Calculated properties

Q: What does B2GP-PLYP-D3(BJ)//ωB97X-D3(BJ) give for the gas-phase dissociative ionization e⁻ + NEtMe2 → NEtMe + CH3⁺ + 2 e⁻ (parent molecule: ethyldimethylamine) (remark: this method's mean absolute error is over its lab check's limit)?
A: The thermodynamic energy threshold E_thr at 0 K is 12.93 eV.

Q: What does PBE0-D3(BJ)//ωB97X-D3(BJ) give for the capture of a free electron by vapor-phase BH(OH2) with dissociation to BH⁻ + H2O (remark: not checked against measurements; a structure keeps a stray imaginary mode; the neutral has a lower form)?
A: The thermodynamic energy threshold E_thr at 0 K is 0.09 eV.

Task: estimate the r2SCAN-D4//ωB97X-D3(BJ) result for the gas-phase dissociative ionization e⁻ + GeMe3(SiMe3) → GeMe3 + SiMe3⁺ + 2 e⁻ (remark: not checked against measurements).
Answer: thermodynamic energy threshold E_thr at 0 K 9.32 eV

Q: What does CCSD(T)//ωB97X-D3(BJ) give for electron-impact ion-pair formation from gas-phase CoCl2(OH) yielding CoCl2⁺ and OH⁻ (remark: not checked against measurements)?
A: The thermodynamic energy threshold E_thr at 0 K is 10.86 eV.

Q: What does PBE0-D3(BJ)//ωB97X-D3(BJ) give for the gas-phase dissociative ionization e⁻ + Cu(NEt2) → Cu + NEt2⁺ (rearranged) + 2 e⁻ (remark: not checked against measurements)?
A: The thermodynamic energy threshold E_thr at 0 K is 6.97 eV.

Task: estimate the r2SCAN-D4//ωB97X-D3(BJ) result for the gas-phase dissociative electron attachment e⁻ + TaCl(NMe2) → Ta(NMe2) + Cl⁻ (remark: not checked against measurements; a ground state's spin is unsure).
Answer: thermodynamic energy threshold E_thr at 0 K 1.61 eV

Q: What does CCSD(T)//ωB97X-D3(BJ) give for the gas-phase dissociative electron attachment e⁻ + MgCpBr → MgCp + Br⁻ (remark: not checked against measurements)?
A: The thermodynamic energy threshold E_thr at 0 K is 1.00 eV.

Task: estimate the r2SCAN-D4//ωB97X-D3(BJ) result for the gas-phase dissociative ionization e⁻ + CrO2H(OiPr) → Cr(O)H(OiPr) + O⁺ + 2 e⁻ (remark: not checked against measurements; the double hybrid and the other functionals disagree).
Answer: thermodynamic energy threshold E_thr at 0 K 19.07 eV

Q: What does B2GP-PLYP-D3(BJ)//ωB97X-D3(BJ) give for H⁻ formation from gaseous TiHF3 by electron-induced ion-pair dissociation, leaving TiF3⁺ (remark: not checked against measurements)?
A: The thermodynamic energy threshold E_thr at 0 K is 11.15 eV.

Q: What does ωB97M-V//ωB97X-D3(BJ) give for the gas-phase dissociative ionization e⁻ + Mo(EtCp)(CO)(NO) → Mo(CO)(NO) + EtCp⁺ + 2 e⁻ (remark: not checked against measurements; the double hybrid and the other functionals disagree; a ground state's spin is unsure)?
A: The thermodynamic energy threshold E_thr at 0 K is 12.52 eV.

Task: estimate the B2GP-PLYP-D3(BJ)//ωB97X-D3(BJ) result for the gas-phase ion-pair formation e⁻ + Nb(NtBu)(NEt2) → Nb(NtBu)⁻ + NEt2⁺ (rearranged) + e⁻ (remark: not checked against measurements; a ground state's spin is unsure; spin-contaminated).
Answer: thermodynamic energy threshold E_thr at 0 K 7.76 eV

Task: estimate the ωB97M-V//ωB97X-D3(BJ) result for the gas-phase ion-pair formation e⁻ + CF2=CFCH=CH2 → CH2CCFCF2⁺ + H⁻ + e⁻ (parent molecule: 1,1,2-trifluoro-1,3-butadiene) (remark: not checked against measurements).
Answer: thermodynamic energy threshold E_thr at 0 K 11.11 eV

Task: estimate the B2GP-PLYP-D3(BJ)//ωB97X-D3(BJ) result for the gas-phase dissociative ionization e⁻ + BOI → BI + O⁺ + 2 e⁻ (remark: not checked against measurements).
Answer: thermodynamic energy threshold E_thr at 0 K 22.24 eV

Task: estimate the CCSD(T)//ωB97X-D3(BJ) result for Cl⁻ formation from gaseous CHClI2 by electron-induced ion-pair dissociation, leaving CHI2⁺ (remark: not checked against measurements).
Answer: thermodynamic energy threshold E_thr at 0 K 7.28 eV

Task: estimate the r2SCAN-D4//ωB97X-D3(BJ) result for the gas-phase dissociative electron attachment e⁻ + LaMe3 → LaMe2 + CH3⁻ (remark: not checked against measurements).
Answer: thermodynamic energy threshold E_thr at 0 K 2.63 eV

Task: estimate the B2GP-PLYP-D3(BJ)//ωB97X-D3(BJ) result for the C2F5 + Br⁻ channel of DEA to gaseous C2F5Br (parent molecule: bromopentafluoroethane) (remark: not checked against measurements).
Answer: thermodynamic energy threshold E_thr at 0 K -0.43 eV

Task: estimate the ωB97M-V//ωB97X-D3(BJ) result for the gas-phase dissociative ionization e⁻ + Sn(tBu) → Sn⁺ + tBu + 2 e⁻ (remark: not checked against measurements).
Answer: thermodynamic energy threshold E_thr at 0 K 8.79 eV

Task: estimate the r2SCAN-D4//ωB97X-D3(BJ) result for the SeBr3 + Br⁻ channel of DEA to gaseous SeBr4 (remark: not checked against measurements).
Answer: thermodynamic energy threshold E_thr at 0 K -2.05 eV

Q: What does PBE0-D3(BJ)//ωB97X-D3(BJ) give for the gas-phase dissociative ionization e⁻ + SeH(NHMe) → SeH + NHMe⁺ (rearranged) + 2 e⁻ (remark: not checked against measurements)?
A: The thermodynamic energy threshold E_thr at 0 K is 8.24 eV.

Task: estimate the PBE0-D3(BJ)//ωB97X-D3(BJ) result for dissociative ionization of gaseous NHBr2 into NBr2 + H⁺ + 2 e⁻ by electron impact (remark: not checked against measurements).
Answer: thermodynamic energy threshold E_thr at 0 K 16.95 eV

Task: estimate the B2GP-PLYP-D3(BJ)//ωB97X-D3(BJ) result for the gas-phase dissociative ionization e⁻ + GeEtCl2 → GeCl2⁺ + C2H5 + 2 e⁻ (remark: not checked against measurements).
Answer: thermodynamic energy threshold E_thr at 0 K 11.26 eV

Q: What does B2GP-PLYP-D3(BJ)//ωB97X-D3(BJ) give for dissociative ionization of gaseous SnH2(NH3) into SnH(NH3) + H⁺ + 2 e⁻ by electron impact (remark: not checked against measurements)?
A: The thermodynamic energy threshold E_thr at 0 K is 16.25 eV.

Q: What does B2GP-PLYP-D3(BJ)//ωB97X-D3(BJ) give for the gas-phase dissociative ionization e⁻ + CH2FCH2F → CH2FCHF + H⁺ + 2 e⁻ (parent molecule: 1,2-difluoroethane) (remark: this method's mean absolute error is over its lab check's limit)?
A: The thermodynamic energy threshold E_thr at 0 K is 17.69 eV.

Q: What does PBE0-D3(BJ)//ωB97X-D3(BJ) give for the gas-phase dissociative electron attachment e⁻ + Ru(allyl)Br(CO) → Ru(allyl)(CO) + Br⁻ (remark: not checked against measurements)?
A: The thermodynamic energy threshold E_thr at 0 K is 0.21 eV.